Simulation summary

Within HSE06 hybrid DFT, free-standing hexagonal BN monolayer with one N atom replaced by Se is found to have a stable charge state at midgap Fermi level of 1 e, a q_max (stable charge states) of 1 e and a minimum stable defect charge q_min of -1 e.
Within rev-vdW-DF2, N at the Se position paired with a vacancy of Se across the layer in a free-standing 2H-WSe2 monolayer is found to have a stable charge state at midgap Fermi level of 0.00 e.
Within HSE06 hybrid DFT, W at the S position paired with a vacancy of S across the layer in a free-standing 2H-WS2 monolayer is found to have a stable charge state at midgap Fermi level of 0.00 e, a q_max (stable charge states) of 1 e and a minimum stable defect charge q_min of -1 e.
Within dielectric-dependent range-separated hybrid r²SCAN, antimony atom replacing sulfur in a free-standing 2H-MoS2 monolayer is found to have a stable charge state at midgap Fermi level of -1 e, a q_max (stable charge states) of 1 e and a minimum stable defect charge q_min of -1 e.